Simulation summary

crystal & space group & theory & remark & formation energy referenced to the Fm-3m phases of Y6SnSiC2 and La6SnSiC2 [meV/atom] \\
\hline
La4Y2SnSiC2 & I4/mmm & r2SCAN meta-GGA & doubtful: the cell and its end members may not have kept one structure & 36.12 \\
La2Y4SnSiC2 & I4/mmm & PET-MAD-S 1.6 (machine-learned potential) & doubtful: the cell and its end members may not have kept one structure & 23.30 \\